## CaAg2Se2 (P-3m1, no. 164), bismuth dopant on a calcium site (Bi_Ca), 1 in every 6 substituted
HSE06 results
theoretical widest gap near the Fermi level: 1.707 eV
theoretical gap between filled and empty levels: 0.000 eV

## K5CuSb2 (R-3m, no. 166)
LDA results
theoretical widest gap near the Fermi level: 0.623 eV
theoretical gap between filled and empty levels: 0.623 eV